First-principles data

formula & space group & system & theory & remark & result \\
\hline
monoclinic Y$_{6}$Bi$_{5}$Te(010) surface & No. 12 & 19.8 Å film & DFT-PBEsol & - & density of states within about 0.2 eV of the Fermi level 0.352 states/eV per atom \\
monoclinic La$_{2}$Fe$_{2}$Al$_{2}$C(010) surface & No. 12 & 10.5 Å film & DFT-r2SCAN & - & density of states within about 0.2 eV of the Fermi level 0.701 states/eV per atom \\
Cu7Zn2 & - & (10-10) film, about 12 Å thick, with Au for the outermost Cu & DFT-HSE06 & - & density of states within about 0.2 eV of the Fermi level 0.224 states/eV per atom \\
tetragonal Hf$_{3}$Mn$_{2}$Fe(101) surface & No. 123 & 11.8 Å film & vdW-DF2 & - & density of states within about 0.2 eV of the Fermi level 0.840 states/eV per atom; spin polarisation near the Fermi level -2.66 %; largest spin moment on one atom 3.564 μB \\
hexagonal ZrAuIn & No. 194 & - & DFT-PBEsol & - & density of states within about 0.2 eV of the Fermi level 0.362 states/eV per atom; shear modulus (Hill average) 36.82 GPa; Young's modulus (Hill average) 100.6 GPa; elastic constant C11 198.2 GPa; elastic constant C12 136.2 GPa; elastic constant C13 63.99 GPa \\
La3Pt2CuIn3 & P-62m & (10-10) surface, 20.0 Å film & AM05 & - & density of states within about 0.2 eV of the Fermi level 0.708 states/eV per atom \\
orthorhombic Au$_{2}$Sn$_{2}$Sb(010) surface & No. 36 & 6.3 Å film & DFT-HSE06 & doubtful & density of states within about 0.2 eV of the Fermi level 0.437 states/eV per atom \\
LaNi2SnP & - & (100) film, about 11 Å thick (on the ordered crystal's own axes), with Y for the outermost La & WC & - & density of states within about 0.2 eV of the Fermi level 0.699 states/eV per atom \\
monoclinic PtAg$_{2}$(100) surface & No. 10 & 13.9 Å film & DFT-r2SCAN & - & density of states within about 0.2 eV of the Fermi level 0.394 states/eV per atom \\
tetragonal LaPdZnGe$_{2}$(100) surface & No. 119 & 6.3 Å film & DFT-HSE06 & doubtful: the cell's symmetry or starting geometry may have kept it from a lower structure & density of states within about 0.2 eV of the Fermi level 0.389 states/eV per atom \\
tetragonal WCo$_{2}$Pt & No. 119 & - & PBEsol+SOC & - & density of states within about 0.2 eV of the Fermi level 1.029 states/eV per atom; largest spin moment on one atom 0.999 μB; largest orbital moment on one atom, in size 0.079 μB \\
NiAuIn4 & P4/mmm & (101) surface, 7.3 Å film & AM05 & - & density of states within about 0.2 eV of the Fermi level 0.514 states/eV per atom \\
Mg3Y3Zn2Al & P-62m & (10-10) surface, 6.6 Å film & DFT-r2SCAN & - & density of states within about 0.2 eV of the Fermi level 0.948 states/eV per atom \\
triclinic TaMo$_{4}$Se$_{10}$ & No. 1 & 2D sheet, 1 layer & DFT-r2SCAN & - & density of states within about 0.2 eV of the Fermi level 0.400 states/eV per atom \\
tetragonal ZrMnPt$_{2}$(100) surface & No. 139 & 8.0 Å film & DFT-r2SCAN & - & density of states within about 0.2 eV of the Fermi level 0.668 states/eV per atom; spin polarisation near the Fermi level -4.28 %; largest spin moment on one atom 4.571 μB \\
triclinic Sc$_{8}$Hf$_{2}$Zr(100) surface & No. 2 & 15.8 Å film & DFT-r2SCAN & - & density of states within about 0.2 eV of the Fermi level 1.560 states/eV per atom \\
orthorhombic Fe$_{2}$CoPtB$_{2}$ & No. 42 & - & DFT-PBEsol & - & density of states within about 0.2 eV of the Fermi level 0.846 states/eV per atom; spin polarisation near the Fermi level -40.52 %; largest spin moment on one atom 2.062 μB \\
tetragonal MgWRh$_{2}$(110) surface & No. 123 & 10.1 Å film & DFT (LDA) & - & density of states within about 0.2 eV of the Fermi level 0.597 states/eV per atom \\
Mg$_{2}$PtAg$_{3}$O$_{6}$ & - & (010) thin film, about 14 Å thick ({11-20} on the underlying hexagonal axes), with Sr for the outermost Mg & DFT-HSE06 & - & density of states within about 0.2 eV of the Fermi level 0.366 states/eV per atom \\
Sc3PtNi2 & P4/mmm & - & DFT-PBEsol & - & density of states within about 0.2 eV of the Fermi level 0.606 states/eV per atom \\
hexagonal Mg$_{3}$Y$_{3}$Au$_{2}$Ga(10$\bar{1}$0) surface & No. 189 & 19.7 Å film & DFT-PBEsol & doubtful & density of states within about 0.2 eV of the Fermi level 0.698 states/eV per atom \\
tetragonal BaAu$_{3}$Ge(100) surface & No. 107 & 9.5 Å film & DFT-r2SCAN & - & density of states within about 0.2 eV of the Fermi level 0.461 states/eV per atom \\
Ga3NPSb & Cm & - & DFT-HSE06 & - & density of states within about 0.2 eV of the Fermi level 0.059 states/eV per atom \\
Au$_{4}$Ag$_{5}$In & - & (100) thin film, about 7 Å thick (on the ordered crystal's own axes), with Cu for the outermost Ag & DFT-HSE06 & doubtful & density of states within about 0.2 eV of the Fermi level 0.222 states/eV per atom \\
W2RuPt & I4/mmm & (100) surface, 5.8 Å film & r²SCAN+SOC & - & density of states within about 0.2 eV of the Fermi level 0.940 states/eV per atom \\
hexagonal LaHfGe$_{3}$ & No. 194 & - & DFT-r2SCAN & - & density of states within about 0.2 eV of the Fermi level 0.218 states/eV per atom \\
tetragonal Ru$_{2}$IrSi$_{3}$ & No. 123 & - & DFT-r2SCAN & - & density of states within about 0.2 eV of the Fermi level 0.478 states/eV per atom \\
cubic Sc$_{6}$In$_{2}$O(111) surface & No. 225 & 15.4 Å film & DFT (LDA) & - & density of states within about 0.2 eV of the Fermi level 1.239 states/eV per atom \\
rhombohedral Hf$_{2}$ZnN(11$\bar{2}$0) surface & No. 166 & 4.8 Å film & DFT-PBEsol & - & density of states within about 0.2 eV of the Fermi level 0.537 states/eV per atom \\
Ta$_{3}$GeSi$_{5}$ & - & (001) thin film, about 13 Å thick ({0001} on the underlying hexagonal axes), with Pt for the outermost Si & DFT-PBEsol & - & density of states within about 0.2 eV of the Fermi level 0.545 states/eV per atom \\
tetragonal W$_{2}$Co(101) surface & No. 140 & 3.7 Å film & AM05 & - & density of states within about 0.2 eV of the Fermi level 1.257 states/eV per atom \\
Mn2AuN & R-3m & (11-20) surface, 5.7 Å film & DFT-HSE06 & - & density of states within about 0.2 eV of the Fermi level 0.250 states/eV per atom; spin polarisation near the Fermi level -21.82 %; largest spin moment on one atom 3.530 μB \\